Computed values

H-terminated Si(001)-(2×1), reaction H* + H* → H2(g) (recombinative desorption) at neighbouring atoms of two dimers in one row (Si-H and Si-H), 2.36 nm² cell; r²SCAN+rVV10 (remark: this method missed its lab check on barriers); activation energy 2.33 eV; reverse barrier height with respect to the products in their adsorbed state 0.07 eV; max(Ej − Ei) over all states i and later states j of the reaction path, including the desorbed state 2.33 eV
α-cristobalite SiO2(101) with single silanols (one OH per surface Si) at 4.9 per nm², reaction O-H* + AlMe3 → O-AlMe2* + CH4 (first ligand exchange), 1.63 nm² cell; r²SCAN+rVV10 (remark: this method missed its lab check on barriers); activation barrier relative to the adsorbed state 0.49 eV; ETS relative to separated reactants -0.62 eV; reverse barrier height with respect to the products in their adsorbed state 2.01 eV
Si(001)-2×1 surface with a single subsurface C atom beneath the reactive site, otherwise clean, reaction SiH2Cl* → SiH2* + Cl* (decomposition of an adsorbed fragment; the group's Cl moves to a surface Si atom that is two bonds from its site, and its Si atom bonds to a surface Si atom that is two bonds from its site) at the two atoms of one dimer (Si-SiH2Cl and Si-Cl), 2.36 nm² cell; rev-vdW-DF2//r²SCAN+rVV10 (remark: r2SCAN+rVV10 missed its lab check on barriers; a state with two lone dangling bonds may have a lower, spin-polarized form; other bonds change too); activation energy 0.84 eV; activation energy for the back reaction 0.55 eV
amorphous InGaZnO4 with 6.9 OH groups per square nanometer, reaction O-AlMeCl* + H2O → O-AlCl(OH)* + CH4 (co-reactant's ligand exchange; following O-H* + AlMe2Cl → O-AlMeCl* + CH4; the grafted Al is bonded to one O and one OH of the surface), 1.16 nm² cell; r²SCAN+rVV10 (remark: this method missed its lab check on barriers; a higher saddle may lie on the way; one patch of a glass that a learned potential made; other bonds change too; the barrier may be largely the molecule's release from another site); activation barrier relative to the adsorbed state 1.27 eV; ETS relative to separated reactants 0.32 eV; reverse barrier height with respect to the products in their adsorbed state 2.08 eV; max(Ej − Ei) over all states i and later states j of the reaction path, including the desorbed state 1.27 eV
amorphous Al2O3 surface bearing 7.2 OH groups per nm², reaction O-[C4H12NSi]* + Mo(NtBu)2(NMe2)2 → O-Mo(NtBu)2(NMe2)* + [C4H12NSi]NMe2 (Mo(NtBu)2(NMe2)2 = bis(tert-butylimido)bis(dimethylamido)molybdenum) at a full inhibitor layer of bis(dimethylamino)dimethylsilane (bound by SiMe2(NMe2)2 + H* → SiC4H12N* + C2H7N; 1.8 per nm²), 1.11 nm² cell; ωB97M-V//r²SCAN+rVV10 (remark: not checked against measurements; a higher saddle may lie on the way; an unconfirmed saddle; crowded by its periodic images; one patch of a glass that a learned potential made; the slab has a lower form); activation energy from the adsorbed state 3.24 eV
β-Si3N4(0001) with 6.0 OH and 6.0 NH per nm², carrying the product of O-H* + MoO2(acac)2 → O-MoO2(acac)* + Hacac, reaction MoO2(acac)* + H2 → MoHO(OH)(acac)*, 1.50 nm² cell; HSE06-D3(BJ)//r²SCAN+rVV10 (remark: not checked against measurements; the slab has a lower form); activation energy from the adsorbed state 1.59 eV; ETS relative to the separated reactants 1.53 eV; adsorbed-product state energy with respect to the isolated reactants 0.23 eV
Cl-terminated Si(001)-(2×1), reaction GeH4(g) + Cl* → H* + GeH3Cl(g) (exchange with a surface group; the two bonds swap partners) at a surface Ge atom next to Ge, 2.36 nm² cell; RPBE//r²SCAN+rVV10 (remark: not checked against measurements); activation barrier relative to the adsorbed state 1.98 eV; ETS relative to separated reactants 2.06 eV; reverse barrier height with respect to the products in their adsorbed state 1.19 eV; max(Ej − Ei) over all states i and later states j of the reaction path, including the desorbed state 2.06 eV
TiN (100), bare, reaction [C4H9O3P]H* + RuCp2 → [C4H9O3P]Ru(C5H5)* + CpH (RuCp2 = bis(cyclopentadienyl)ruthenium) at a full inhibitor layer of butylphosphonic acid (bound by BuPO3H2 → PC4H10O3* + ½ H2; 5.6 per nm²), 1.78 nm² cell; rev-vdW-DF2//r²SCAN+rVV10 (remark: not checked against measurements; from a constrained structure, not a true saddle; its electronic state is in doubt); activation energy from the adsorbed state 9.24 eV
Ge(100)-(2×1) with H-Ge-Ge-H surface dimers (one H per dimer atom), reaction Ge-H* + SiH4 → Ge-SiH3* + H2, 1.28 nm² cell; ωB97M-V//r²SCAN+rVV10 (remark: r2SCAN+rVV10 missed its lab check on barriers; other bonds change too); activation energy from the adsorbed state 2.24 eV; ETS relative to the separated reactants 1.96 eV
anatase TiO2(001) ALD starting surface with 4.7 terminal hydroxyls (OH) per nm², reaction O-H* + TiCl4 → O-TiCl3* + HCl (first ligand exchange), 1.28 nm² cell; rev-vdW-DF2//r²SCAN+rVV10 (remark: r2SCAN+rVV10 missed its lab check on barriers; a more strongly bound state lies off this path; other bonds change too); activation barrier relative to the adsorbed state 0.21 eV; max(Ej − Ei) over all states i and later states j of the reaction path, including the desorbed state 0.58 eV
Cu2O(100) surface bearing 5.6 bridging OH groups per nm², representing the native oxide of copper, reaction O-H* + Si(nPr)(OMe)3 → O-Si(nPr)(OMe)2* + MeOH (Si(nPr)(OMe)3 = trimethoxy(propyl)silane), 1.43 nm² cell; optB88-vdW//r²SCAN+rVV10 (remark: r2SCAN+rVV10 missed its lab check on barriers); activation energy from the adsorbed state 1.04 eV; ETS relative to the separated reactants -0.13 eV
pristine Cu(111) surface, reaction MoO2Cl2 → MoO2Cl* + Cl* (dissociative adsorption), 0.88 nm² cell; r²SCAN+rVV10 (remark: this method missed its lab check on barriers; a barrierless path may exist; a higher saddle may lie on the way; the saddle covers only a later part of the step); Ea (relative to the path's starting point) 0.37 eV; ETS relative to separated reactants -1.44 eV; activation energy for the back reaction 0.39 eV; maximum uphill energy along the reaction pathway, from any state to any later one 0.37 eV
amorphous SiBCN containing 8 atomic percent hydrogen (modeled as Si28B24N54C8H10), reaction Si-C + H2O → Si-OH + H-C of one molecule with one Si-C bond, at one 1.82 Å bond picked for a low transition state, with the attacked Si bonded to 3 N and 1 C, and the leaving C to 1 B and 2 Si at angles of 106° and 133° to the bond; r²SCAN+rVV10 (remark: barely checked against measurements; the glass is a bond-switching model; other bonds change too; this glass's gap and easiest reactions may be those of defects; probably about 0.2 eV too low, to judge by coupled cluster on molecules; the attacked bond doesn't fully break); activation barrier ΔE‡ referenced to the molecule's most stable precursor state at the bond 0.73 eV
pristine W(110), reaction MoF6 → MoF5* + F* at a full inhibitor layer of 3-hexyne (bound by hexyne → C6H9* + ½ H2; 3.4 per nm²), 1.48 nm² cell; r²SCAN+rVV10 (remark: not checked against measurements; from a constrained structure, not a true saddle; its electronic state is in doubt; the adsorbed precursor is ionized, so this holds only at about one per cell); activation energy from the adsorbed state 0.34 eV
Al0.25Ga0.75N(10-10) surface without adsorbates, reaction NH3(g) → NH2* + H* (dissociative adsorption; NH2 goes to the Ga atom and H to the N atom) at two bonded surface atoms (bare Ga and bare N), 1.29 nm² cell; r²SCAN+rVV10 (remark: this method missed its lab check on barriers; one random arrangement of the alloy; the adsorbed state is at another site); activation barrier relative to the adsorbed state 1.18 eV
bare Mo(110), reaction WF5* → WF4* + F* (further dissociation; following WF6 → WF5* + F*; the grafted W is bonded to four Mo of the surface), 1.12 nm² cell; rev-vdW-DF2//r²SCAN+rVV10 (remark: not checked against measurements); activation energy 0.13 eV; activation energy for the back reaction 0.76 eV